Calculated properties

With a mean-field microkinetic model on r²SCAN+rVV10//rev-vdW-DF2 (worse than guessing on published processes), we obtain for thermal ALD of Ru on Ru(10-15) from RuCp2, then H2 (doses: 10 Pa for 2 s then 100 Pa for 10 s, with 5 s purges) (remark: this model missed its lab check; every site acts as a step edge in the model; the precursor already loosens a ligand as it lands; the model has no sink for the precursor's carbon, so any that stays limits growth; no growth of Ru, with solid C favoured; that may be false, as this functional puts deposition too far uphill) a net Ru growth per cycle (300 °C) of 0.14 atoms/nm².